- a single N adatom on Rh(100): r²SCAN+rVV10 (remark: the program warned about an electronic state) nearest-neighbour distance to Rh at the preferred adsorption site 2.01 Å, vertical distance above the outermost atom of the clean surface, at the minimum-energy site 0.77 Å, QTAIM (Bader) charge at the minimum-energy site -0.83 e, magnitude of the adatom's Hirshfeld magnetic moment (spin only) at the lowest-energy site 0.00 μ_B